DFT results

* SrZnGeS4 (I-4, no. 82): DFT (PBEsol) V/N 23.1 Å3/atom
* NaPtAg (F-43m, no. 216): HSE06 with spin-orbit coupling HSE06 band gap including spin–orbit coupling 0.00 eV, E_inv (HSE06, negative for inverted bands) 0.38 eV, topologically nontrivial band gap calculated with HSE06 0.00 eV
* Rb2Na2BeP2 (R-3m, no. 166): DFT (r2SCAN) density 2.27 g/cm³, signed distance to the hull of all other phases (positive above) 51 meV/atom, crystal binding energy relative to isolated atoms 2.49 eV/atom
* Ba2GaBi (Amm2): DFT (r2SCAN) ΔH_f -0.79 eV/atom
* KNbB2O6 (Cc, no. 9): r2SCAN+rVV10 V/N 12.9 Å3/atom
* NiAs-type nickel polonide: DFT (r2SCAN) lowest principal resistivity ρ_min at room temperature (phonon scattering only) 11.62 μΩ·cm
* CaPbS2 (R-3m, no. 166): DFT (r2SCAN) V/N 25.1 Å3/atom
* UTc3C (Pm-3m, no. 221): r2SCAN, from the optical spectrum conduction-electron plasma energy 4.52 eV